Simulation summary

- Mn20Al3B6 (Fm-3m): DFT (PBE) volume per atom 10 Å3/atom